Simulation summary

AuReN₂ [P6̄m2] | r2SCAN meta-GGA | crystallographic density D_x 14.55 g/cm^3 | energy above the convex hull of competing phases 2 meV/atom | cohesive energy (E_coh) 5.17 eV per atom | density of states at the Fermi level 0.14 per eV per atom
Fe₃Sn [R3̄m] | r2SCAN meta-GGA | crystallographic density D_x 8.43 g/cm^3 | energy above the convex hull of competing phases 67 meV/atom | cohesive energy (E_coh) 4.24 eV per atom | density of states at the Fermi level 0.44 per eV per atom
AgInTe2 [I-42d] | r2SCAN meta-GGA | crystallographic density D_x 5.82 g/cm^3 | energy above the convex hull of competing phases -37 meV/atom | cohesive energy (E_coh) 2.83 eV per atom; vs observed: density 6.12 g/cm³ (chalcopyrite, X-ray), cohesive energy 2.68 eV per atom (mass spectrometry)
MgWN2 [P21/m] | HSE06 hybrid DFT | crystallographic density D_x 9.91 g/cm^3 | energy above the convex hull of competing phases 268 meV/atom